VCrO3 (R3c, #161), [1-100], [11-20] shear strain component = +1.5% by DFT-LDA → density of states within about 0.2 eV of the Fermi level 0.507 states/eV per atom, spin polarisation near the Fermi level -99.99 %, largest spin moment on one atom 2.250 μB